Calculated properties

formula & case & method & lowest Wiberg bond order from Ce to hydroxide & highest Wiberg bond order from Ce to hydroxide & Wiberg bond order from Ce to water \\
\hline
neutral complex [Ce(OH)$_4$(H$_2$O)$_2$] in water & six-coordinate, distorted octahedral, singlet spin state & ωB97M-V/SMD//B3LYP-D4 with no outer waters & 0.96 & 1.00 & 0.28 \\